DFT results

r²SCAN+rVV10 run on lone Y ad-atom on Ir(100) (remark: this method missed its lab check on metal adatoms) finished: adsorption energy from the free atom (negative if bound) = -7.852 eV
r²SCAN+rVV10 run on lone Zn ad-atom on Zr(0001) (remark: this method missed its lab check on metal adatoms; the slab's magnetism may be an artefact) finished: adsorption energy from the free atom (negative if bound) = -1.854 eV
DFT-PBEsol run on a single Ti adatom on Ta(110) under 1.5% of biaxial tension (remark: the same calculation in r2SCAN+rVV10 missed its lab check on metal adatoms; functionals disagree on its spin) finished: adsorption energy from the free atom (negative if bound) = -5.397 eV
r²SCAN+rVV10 run on a single Pd adatom on monolayer 1T-SnS2 (remark: this method missed its lab check on metal adatoms) finished: adsorption energy from the free atom (negative if bound) = -3.589 eV
r²SCAN+rVV10 run on single W adatom on Cu(100) with Pd in a quarter of its top layer (remark: this method missed its lab check on metal adatoms; functionals disagree on its spin; the added element's arrangement is assumed) finished: adsorption energy from the free atom (negative if bound) = -3.645 eV
r²SCAN+rVV10 run on one Au atom adsorbed on the Rh(111) slab with an applied equibiaxial tensile strain of 3% (remark: this method missed its lab check on metal adatoms; the slab's magnetism may be an artefact) finished: adsorption energy from the free atom (negative if bound) = -3.505 eV
r²SCAN+rVV10 run on isolated W adatom on 2 ML of pseudomorphic Nb on Mo(110) (remark: this method missed its lab check on metal adatoms; the added element's arrangement is assumed) finished: adsorption energy from the free atom (negative if bound) = -5.381 eV
r²SCAN+rVV10 run on a single Sn adatom on Au(111) (remark: this method missed its lab check on metal adatoms) finished: adsorption energy from the free atom (negative if bound) = -3.738 eV